Simulation summary

* wurtzite-stannite Cu2CdSiS4: r²SCAN energy of formation -0.64 eV/atom